{"compound": "AuAg9In2", "space_group": "Cmmm, No. 65", "system": "+1.6% uniaxial strain along [100], other dimensions held", "method": "r2SCAN", "electronic density of states near the Fermi level (within about 0.4 eV) [states/eV per atom]": 0.283, "uniaxial stress (+ tensile, − compressive) [GPa]": 2.361}
{"compound": "ordered CoGe0.25Si0.75", "space_group": "P21, No. 4", "system": "on the lattice of Pt4GeSi3", "method": "optB88-vdW", "electronic density of states near the Fermi level (within about 0.4 eV) [states/eV per atom]": 1.085}